Formula	Method	Result
reaction WHCp2* → WH(Cp)* + (Cp)* on W(110)	rev-vdW-DF2	dTS(W-C), breaking bond 2.86 Å; transition-state imaginary-mode wavenumber with immobile slab atoms, sign dropped 80 cm⁻¹; q_Bader(ads) at the TS -1.38 e; zero-point vibrational energy correction to the forward reaction barrier 0.02 eV
H* + W(CH₃)₆* → CH₄* + W(CH₃)₅* on Si-terminated tetragonal WSi₂(112)	rev-vdW-DF2	dTS(W-C), breaking bond 2.47 Å; dTS(C-H), forming bond 1.59 Å; transition-state imaginary-mode wavenumber with immobile slab atoms, sign dropped 1110 cm⁻¹; q_Bader(ads) at the TS -0.26 e; zero-point vibrational energy correction to the forward reaction barrier -0.04 eV